Simulation summary

HSE06 run on Cd4TeSeS2 (I-42m), N on Te's site (remark: further charges may be stable) finished: (+1/-1) thermodynamic transition level above the valence band edge = 0.10 eV, (+1/-1) thermodynamic transition level below the conduction band edge = 1.49 eV
HSE06 run on erbium pyrogermanate (Er2Ge2O7), native Ge interstitial (Ge(i)) (remark: further charges may be stable; 4f levels left out) finished: (+4/+2) thermodynamic transition level above the valence band edge = 2.48 eV, (+4/+2) thermodynamic transition level below the conduction band edge = 3.29 eV, (+2/0) thermodynamic transition level above the valence band edge = 3.91 eV, (+2/0) thermodynamic transition level below the conduction band edge = 1.86 eV